First-principles data

Rb6(TeO3)TeF2 (Cm); an independent-particle absorption spectrum (r2SCAN, shifted to HSE06's gap); birefringence at 589 nm 0.058; refractive index at 589 nm 1.85; computed height of the onset of absorption above the band gap 0.23 eV